At the r2SCAN+rVV10 level, an Ag-on-Ir substitution in rhombohedral IrCa4O6 (R-3c) (1 out of 4) (remark: doubtful: the cell isn't fully relaxed) shows a total spin magnetic moment of the cell of 2 μ_B and a highest spin moment of any atom of 0.681 μ_B. At the LDA level, a (100)-cut slab of Pt5Rh (roughly 10 angstroms thick) shows an E_vac − EF of 5.97 eV.